DFT results

crystal	space group	theory	result
Ta$_2$MnCo$_9$	P4/mmm	r²SCAN	states at the Fermi level 0.71 per eV per atom
Nd$_2$Co$_2$Al	Immm	r²SCAN	quadrupole coupling size (Al) 7.20 MHz; highest NQR line (Al) 2.03 MHz
LiSc$_2$TaN$_4$	Fmm2	r²SCAN	field gradient Vzz (Li) 0.19 ×10²¹ V/m²; field gradient's asymmetry (Li) 0.09; quadrupole coupling size (Li) 0.184 MHz; highest NQR line (Li) 0.092 MHz; field gradient Vzz (Sc) 1.62 ×10²¹ V/m²; field gradient's asymmetry (Sc) 0.03
BaMgSnSb2	Cmc21	r²SCAN+rVV10	bulk modulus 34 GPa